DFT results

Task: estimate the r²SCAN + SOC result for LaAgTiO4 (space group P4/nmm, #129).
Answer: a-axis electrical conductivity per relaxation time σ/τ of the undoped material at 900 K 0.00011 ×10¹⁸ per Ω m s and σcc/τ at zero doping and T = 900 K 1.2e-05 ×10¹⁸ per Ω m s

Q: What does r²SCAN + SOC give for Ba2PdF6 (space group Cmce) (remark: The holes are so heavy that they may hop rather than move in bands, which the calculation assumes)?
A: The undoped electrical conductivity over relaxation time at 900 K is 5.7e-06 ×10¹⁸ per Ω m s.

Task: estimate the r²SCAN + SOC result for Ag2ZnSnTeS3 (space group Cm, #8) (remark: The undoped crystal's own electrons and holes change the coefficient by 10 μV/K or more up to 10¹⁹ per cm³ at 600 K and up to 10²⁰ at 900 K, and the second set's often at heavier doping and lower temperature too. Those values, of which some even have their sign reversed, hang on the gap, and on giving electrons and holes the same relaxation time. r2SCAN usually makes a gap too narrow. HSE06 gives these bands a gap of 0.89 eV).
Answer: undoped electrical conductivity over relaxation time at 900 K 1.0 ×10¹⁸ per Ω m s

Q: What does r²SCAN + SOC give for tungsten sulfoselenide (space group P-3m1, #164) (remark: The undoped crystal's own electrons and holes change the coefficient by 10 μV/K or more up to 10¹⁸ per cm³ at 600 K and up to 10¹⁹ at 900 K, and the second set's often at heavier doping and lower temperature too. Those values hang on the gap, and on giving electrons and holes the same relaxation time. r2SCAN usually makes a gap too narrow. HSE06 gives these bands a gap of 0.96 eV)?
A: The σcc/τ at zero doping and T = 600 K is 0.00025 ×10¹⁸ per Ω m s and the σcc/τ at zero doping and T = 900 K is 0.0072 ×10¹⁸ per Ω m s.